Simulation summary

MACE-MPA-0 (machine-learned potential) predicts that FeCa2H6 (#225) has a cell volume per atom of 9.4 Å3/atom. CHGNet 0.3.0 (machine-learned potential) predicts that Fe2RuBiO6 (#146) (remark: without LO-TO splitting) has a highest Γ-point phonon frequency of 572 1/cm. DFT-HSE06 predicts that diamond (C) has a calculated band gap of 5.33 eV. In experiments on it, the band gap is 5.48 eV (diamond, 0 K). WC predicts that Ni2AgSn (F-43m) has a near-Fermi-level density of states (DOS, window half-width ≈ 0.2 eV) of 0.608 states/eV per atom and a mean Fermi speed of 5.775 10⁵ m/s. DFT-PBEsol predicts that PtCo6Fe (#123) (+1.5% biaxial (110) strain at constant perpendicular cell length) has a magnetic moment per atom of 1.62 μB/atom. DFT-PBE gives Ni3PtGe4 (#146) (at the lattice parameters of PtNi3Si4) a near-Fermi-level density of states (DOS, window half-width ≈ 0.2 eV) of 0.350 states/eV per atom. DFT-PBEsol predicts that Nb2CN (#65) (Cmmm ordering) has an E_f of -0.95 eV per atom. LAK predicts that RuCo2NiSi8 (R3m) has a near-Fermi-level density of states (DOS, window half-width ≈ 0.4 eV) of 0.296 states/eV per atom. PET-OMat-S (machine-learned potential) gives ordered MnSe0.5Te0.5 (#10) (+1.5% [001] uniaxial strain) a cell volume per atom of 22.5 Å3/atom. MS2 gives a sheet of ZrS2 an electron affinity (EA) of 5.24 eV. DFT-r2SCAN gives ordered Hf0.75Zr0.25O2 (#111) a calculated lowest direct band-gap energy E_dir of 5.063 eV. rev-vdW-DF2 gives Ge2Sc2Se5 (#164) an electron band mass of 0.24 m₀. DFT-PBEsol predicts that CuAu-type BiLi (remark: without LO-TO splitting) has a highest Γ-point phonon frequency of 270 1/cm. PBE+U gives CoZnNa2F7 (#46) an a-axis lattice constant of 10.47 Å, a lattice constant b of 7.521 Å and a unit cell dimension c of 7.315 Å. PET-OMAD-S (machine-learned potential) gives Ga6InAlN8 (P-42m) (-1% biaxial strain in the (001) plane) a strain energy per atom of 1.711 meV per atom and an avg. in-plane stress (+ = tension) of -2.398 GPa. DFT-PBEsol predicts that ordered Zr0.25Ti0.75O2 (#8) (-3% isotropic strain within the (010) plane) has a cell volume per atom of 11.6 Å3/atom.